Computed values

compound  case  functional  result
second transition state in the aqueous cleavage of the Si-O bond of SiF3-OSiH3 (a cluster model of SiO2) by two HF  3 further explicit waters, etchant at 1 mol/L, its parts already together, associative path; at this point: Si-F forms and 2 H transfers  B3LYP-D4/C-PCM  Si-O distance (bond to the leaving group) 1.762 Å; magnitude of the imaginary frequency 176 cm-1; Si-F distance (forming bond) 1.985 Å; angle between the forming bond and the bond to the leaving group 86 degrees
first transition state for Si-O bond cleavage by F⁻ in the SiO2 cluster model Si(OH)F2-OSiH3 in water  6 further explicit waters, etchant at 1 mol/L, associative path; at this point: Si-F forms  B3LYP-D4/C-PCM  Si-O distance (bond to the leaving group) 1.614 Å; magnitude of the imaginary frequency 111 cm-1; Si-F distance (forming bond) 2.352 Å; angle between the forming bond and the bond to the leaving group 81 degrees
gaseous Si(OMe)3(OiPr)  name: isopropoxytrimethoxysilane  ωB97X-D3(BJ)  Si-O distance (center to ligand) 1.630 Å; smallest O-Si-O angle 107 degrees; largest O-Si-O angle 115 degrees
second intermediate in the aqueous cleavage of the Si-O bond of Si(OH)2F-OH by HF  3 further explicit waters, etchant at 1 mol/L, associative path; at this point: adduct  B3LYP-D4/C-PCM  Si-O distance (bond to the leaving group) 1.845 Å
the second transition state in the aqueous cleavage of the Si-O bond of SiH2(OSiH3)-OSiH3 (a cluster model of hydrogen silsesquioxane) by acid hydrolysis with H3O⁺  3 further explicit waters, etchant at 1 mol/L, associative path; at this point: Si-O breaks and H transfer  B3LYP-D4/C-PCM  Si-O distance (bond to the leaving group) 2.063 Å; magnitude of the imaginary frequency 510 cm-1
second intermediate in the aqueous cleavage of the Si-O bond of Si(OCH2CH3)3-OCH2CH3 by water  3 further explicit waters, in pure water, associative path; at this point: adduct  B3LYP-D4/C-PCM  Si-O distance (bond to the leaving group) 1.776 Å
intermediate in the aqueous cleavage of the Si-O bond of Si(OSiH3)3-OH (a cluster model of SiO2) by water (helped by H3PO4)  3 further explicit waters, etchant at 1 mol/L, associative path; at this point: adduct  B3LYP-D4/C-PCM  Si-O distance (bond to the leaving group) 1.969 Å
intermediate in the aqueous cleavage of the Si-O bond of Si(OH)3-OGe(OH)3 (a cluster model of SiGe's oxide) by H3PO4  3 further explicit waters, etchant at 1 mol/L, associative path; at this point: adduct  B3LYP-D4/C-PCM  Si-O distance (bond to the leaving group) 1.682 Å